First-principles data

With PBE+D3(BJ), we obtain for a two-dimensional (2D) nanosheet of β-gallium(II) sulfide (P6₃/mmc, #194) (layer count 4) a mean NN distance of 2.340 Å, a distance between the outermost atomic planes of 27.76 Å and an average spacing between neighboring layers of 7.706 Å. With DFT (PBEsol), we obtain for the (110) facet of triclinic GST (Ge₂Sb₂Te₅) (P-1, #2) (t_film = 10.1 Å) a mean NN distance of 2.798 Å, a z_max − z_min of the slab's atomic positions of 9.104 Å and a closest atom–atom distance of 2.715 Å. With DFT (PBE), we obtain for the (11-20) facet of hexagonal cadmium selenide (CdSe) (P6₃/mmc, #194) (t_film = 10.2 Å) a mean NN distance of 2.710 Å, a z_max − z_min of the slab's atomic positions of 10.40 Å and a closest atom–atom distance of 2.499 Å. Calculations on a two-dimensional (2D) nanosheet of orthorhombic germanium monosulfide (layer count 3) with rev-vdW-DF2 yield a mean NN distance of 2.446 Å, a distance between the outermost atomic planes of 13.15 Å and an average spacing between neighboring layers of 5.266 Å. Calculations on the (10-10) facet of hexagonal Be₂Cr (P6₃/mmc, #194) (t_film = 10.9 Å) with DFT (PBE) (remark: doubtful) yield a mean NN distance of 2.169 Å, a z_max − z_min of the slab's atomic positions of 9.808 Å and a closest atom–atom distance of 2.010 Å. With DFT-LDA, we obtain for the (001) facet of monoclinic PtNiSiGe (P2₁, #4) (t_film = 14.1 Å) a mean NN distance of 2.320 Å, a z_max − z_min of the slab's atomic positions of 12.62 Å and a closest atom–atom distance of 2.182 Å. With DFT (PBEsol), we obtain for the (11-20) facet of trigonal Ga₂AlPAs₂ (P3m1, #156) (t_film = 5.9 Å) a mean NN distance of 2.394 Å, a z_max − z_min of the slab's atomic positions of 4.512 Å and a closest atom–atom distance of 2.329 Å. Calculations on a two-dimensional (2D) nanosheet of 3R-molybdenum diselenide (layer count 2) with PBE+D3(BJ) yield a mean NN distance of 2.529 Å, a distance between the outermost atomic planes of 9.712 Å and an average spacing between neighboring layers of 6.361 Å. Calculations on the (110) surface of CrFeCoSi (F-43m) (6.0 Å film) with DFT (PBE) (remark: doubtful) yield a mean NN distance of 2.393 Å, a z_max − z_min of the slab's atomic positions of 4.246 Å and a closest atom–atom distance of 2.355 Å. With DFT (PBEsol), we obtain for the (10-10) facet of hexagonal CoCu (P6₃/mmc, #194) (t_film = 6.4 Å) a mean NN distance of 2.399 Å, a z_max − z_min of the slab's atomic positions of 5.081 Å and a closest atom–atom distance of 2.312 Å. Calculations on the (010) surface of HfZr2N3 (Immm) (6.8 Å film) with DFT (PBEsol) yield a mean NN distance of 2.199 Å, a z_max − z_min of the slab's atomic positions of 4.722 Å and a closest atom–atom distance of 2.120 Å. Calculations on the (111) facet of bcc gold (t_film = 7.5 Å) with DFT (PBEsol) yield a mean NN distance of 2.727 Å, a z_max − z_min of the slab's atomic positions of 6.088 Å and a closest atom–atom distance of 2.697 Å. With DFT (PBE), we obtain for the (010) facet of monoclinic Co₄HfZrSi₄ (C2/m, #12) (t_film = 5.6 Å) a mean NN distance of 2.335 Å, a z_max − z_min of the slab's atomic positions of 4.050 Å and a closest atom–atom distance of 2.182 Å. With PBE+D3(BJ), we obtain for a two-dimensional (2D) nanosheet of orthorhombic LiBiCl₂Br₂ (Cmmm, #65) (layer count 3) a mean NN distance of 2.675 Å, a distance between the outermost atomic planes of 14.10 Å and an average spacing between neighboring layers of 4.979 Å. Calculations on a thin (100)-oriented layer of tantalum arsenide (TaAs) (≈9 Å thick, As → Si substitution at the outermost As sites) with DFT (PBE) yield a mean NN distance of 2.567 Å, a distance between the outermost atomic planes of 6.985 Å and a substituent–host nearest-neighbor distance in the film of 2.501 Å. Calculations on the (010) facet of monoclinic SrCaNi₄As₄ (C2/m, #12) (t_film = 8.2 Å) with DFT (PBEsol) yield a mean NN distance of 2.425 Å, a z_max − z_min of the slab's atomic positions of 6.660 Å and a closest atom–atom distance of 2.276 Å.